First-principles data

BaAuIn₂Ge [I4mm] / r²SCAN / resistivity ρ at 300 K 22.6 μΩ cm
La2CuAl7 [P4mm] / r²SCAN / resistivity ρ at 300 K 34.6 μΩ cm
Y₂LiSi₂ [P4/mbm], in the Y₂IrSi₂ lattice / GGA-PBEsol / resistivity ρ at 300 K 30.4 μΩ cm
IrNiSi2 [Pmm2] / GGA-PBEsol / resistivity ρ at 300 K 24.1 μΩ cm
VWP₂ [P3̄m1] / r²SCAN / resistivity ρ at 300 K 21.0 μΩ cm
SrAl [R3̄m] / GGA-PBEsol / resistivity ρ at 300 K 34.4 μΩ cm
Ti₂PtPdGa₂ [P6̄m2] / r²SCAN / resistivity ρ at 300 K 27.3 μΩ cm
W₇Ir [C2/m] / GGA-PBEsol / resistivity ρ at 300 K 29.8 μΩ cm
WMoIrPt [Pmmm] / r²SCAN / resistivity ρ at 300 K 14.1 μΩ cm
TiNb₂N₃ [P6₃/mmc] / r²SCAN / resistivity ρ at 300 K 48.0 μΩ cm
TaNbVW [F4̄3m] / GGA-PBEsol / resistivity ρ at 300 K 12.0 μΩ cm
CaAg2In [Fm-3m], on the lattice of YAg2In / GGA-PBEsol / resistivity ρ at 300 K 17.6 μΩ cm
CaLaS₂ [R3̄m] / r²SCAN / resistivity ρ at 300 K 35.8 μΩ cm
Sr2AgCu [R3m] / r²SCAN / resistivity ρ at 300 K 11.6 μΩ cm
SrIrNiZn [R3m] / GGA-PBEsol / resistivity ρ at 300 K 22.3 μΩ cm
Ag₃O [P3̄1m] / GGA-PBEsol / resistivity ρ at 300 K 36.4 μΩ cm
TiW₃CN₃ [Pmm2] / GGA-PBEsol / resistivity ρ at 300 K 21.1 μΩ cm
RhPtZnIn [Pmmm] / r²SCAN / resistivity ρ at 300 K 7.3 μΩ cm
Mg₄AuAg₂ [R3̄m] / r²SCAN / resistivity ρ at 300 K 6.6 μΩ cm
CoPdSn₂ [P3̄m1], in the CoCuSn₂ lattice / r²SCAN / resistivity ρ at 300 K 8.5 μΩ cm
YAu2In [Fm-3m], on the lattice of ZrAu2In / r²SCAN / resistivity ρ at 300 K 16.9 μΩ cm
RuRhGaGe [F4̄3m] / r²SCAN / resistivity ρ at 300 K 19.9 μΩ cm
Ta2NbCN2 [Pm] / GGA-PBEsol / resistivity ρ at 300 K 23.8 μΩ cm
SrLaAg₂Sb₂ [P3̄m1] / GGA-PBEsol / resistivity ρ at 300 K 61.1 μΩ cm